## an isolated pair of neutral He and Ga atoms, lowest electronic state found, relative to the separate atoms
scalar-relativistic PBE0 results
remark: not checked against measurements
E_int at R = 1.3 Å: 3.976 eV
E_int at R = 1.4 Å: 2.800 eV
E_int at R = 1.5 Å: 2.004 eV
E_int at R = 1.6 Å: 1.450 eV
E_int at R = 1.8 Å: 0.770 eV
E_int at R = 2 Å: 0.405 eV

## 4-layer stack of InSe in AbbA CaaC AccA CbbC stacking, bottom-up stacking notation, uppercase anions
r2SCAN+rVV10 results
remark: not checked against measurements
valence-band maximum (VBM) energy referenced to the upper vacuum level, at a fraction 0.11 of the path from Γ to K: -5.729 eV
contribution of layer 1 from the bottom to the valence band maximum: 15 %
contribution of layer 2 from the bottom to the valence band maximum: 35 %
contribution of layer 3 from the bottom to the valence band maximum: 35 %
contribution of layer 4 from the bottom to the valence band maximum: 15 %
conduction band edge at Γ with respect to the vacuum level above the slab: -4.542 eV

## gas-phase DEA channel Ga(PH3) + e⁻ → Ga⁻ + PH3
B2GP-PLYP-D3(BJ)//ωB97X-D3(BJ) results
remark: not checked against measurements; an atom's spin-orbit lowering may be too small
thermochemical reaction threshold ΔE(0 K): 0.08 eV

## gaseous Ru(EtCp)⁺, singlet, cation of: (ethylcyclopentadienyl)ruthenium
ωB97X-D3(BJ) results
zero-point vibrational energy: 3.882 eV